DFT results

| Compound | Space group | Case | Functional | Remark | Classical electron capture barrier at charge 0 from the configuration coordinate diagram [eV] | Marcus activation energy for electron capture by the defect in charge state 0 [eV] |
|---|---|---|---|---|---|---|
| monoclinic hafnium oxide | P2_1/c | Na on the Hf site (NaHf), total spin moment of 1 μB in the 0 charge state and 0 μB in the -1 charge state, with a metastable structure in the -1 charge state | HSE06 hybrid DFT | the carrier changes its orbital on the way; one vibration describes it poorly; such barriers missed their lab check, and real ones can be far lower | 2.31 | 1.04 |